r2SCAN predicts that F at the (11-24)[1-100] symmetric tilt grain boundary in hcp Ru (occupying Ru lattice sites, 1.55 solutes per nm²) has a nearest-neighbour F–Ru spacing (minimum) of 2.09 Å, a Bader charge of the F solute of -0.72 e and an expansion normal to the boundary relative to the clean boundary of -0.07 Å.